First-principles data

1. orthorhombic C3 Mn7 (space group Pnma): r2SCAN formation energy 0.01 eV/atom; vs expt.: formation enthalpy -112.2 kJ/mol (298 K)
2. P63mc AlN(0001)A on P-3m1 SrMg2N2(0001): r2SCAN+rVV10 with HSE06 band edges valence offset (film less substrate) -1.85 eV, conduction offset (film less substrate) 0.847 eV
3. In0.8125Ga0.1875As/In0.25Al0.75As0.6875Sb0.3125 on InP(001): HSE06 with spin–orbit coupling electron barrier from the first layer into the second 1.05 eV, hole barrier from the first layer into the second 0.0994 eV, computed first layer's gap 0.421 eV, computed second layer's gap 1.57 eV
4. zircon-type CaCrO4(110) covered by hexagonal K3Sb(0001): r2SCAN+rVV10 with HSE06 band edges valence offset (film less substrate) 2.99 eV, conduction offset (film less substrate) 0.300 eV
5. trigonal C12 Ge6 Ta9 Ti4 V5 (space group P3m1): r2SCAN volume 12.3 Å³/atom
6. P42/mnm SnO2(100) on P-31m CaSb2O6(11-20): r2SCAN+rVV10 with HSE06 band edges valence offset (film less substrate) 0.0662 eV, conduction offset (film less substrate) -1.89 eV
7. monolayer arsenene on TaN(110): r2SCAN+rVV10 (remark: the sheet didn't stay whole) unrelaxed work of separation 2.85 J/m², spacing 2.36 Å, work function of the contact 4.57 eV, change of vacuum level on adding the sheet 0.00235 eV
8. trigonal CaO2H2(0001) grown on trigonal CaZn2As2(0001): r2SCAN+rVV10 work of separation 0.447 J/m², shortest distance across 2.11 Å, interface dipole -2.22 eV
9. hexagonal Hf(0001)/TiO2(112) (I4_1/amd) contact: r2SCAN+rVV10 with HSE06 band edges (remark: this method failed a lab check: a barrier's change between two metals on one substrate) electron barrier 0.162 eV, hole barrier 3.43 eV
10. antifluorite Na2O(110) grown on cubic CsBr(110), coincidence cell 2: r2SCAN+rVV10 work of separation 0.307 J/m², shortest distance across 2.96 Å, interface dipole 0.228 eV
11. hexagonal Pm(0001) grown on hexagonal AlN(10-10): r2SCAN+rVV10 shortest distance across 2.51 Å, interface dipole -0.215 eV
12. monoclinic GdNbO4(110) covered by cubic LiCl(100): r2SCAN+rVV10 with HSE06 band edges (remark: 4f levels left out) valence offset (film less substrate) 0.246 eV, conduction offset (film less substrate) 2.95 eV
13. fluorite-type NiSi2(110)/cubic BN(100) contact, coincidence cell 2: r2SCAN+rVV10 with HSE06 band edges (remark: this method failed a lab check: a barrier's change between two metals on one substrate) electron barrier 3.60 eV, hole barrier 2.19 eV
14. tetragonal BiOCl(001) grown on orthorhombic Sb2Se3(100): r2SCAN+rVV10 work of separation 0.235 J/m², shortest distance across 3.35 Å, interface dipole 0.108 eV
15. cubic YSb(100) grown on cubic SrS(100), coincidence cell 2: r2SCAN+rVV10 shortest distance across 2.83 Å, interface dipole 0.777 eV
16. Fm-3m NaBr(100) on Fm-3m MgO(100), fit 2: r2SCAN+rVV10 with HSE06 band edges valence offset (film less substrate) -0.555 eV, conduction offset (film less substrate) -1.91 eV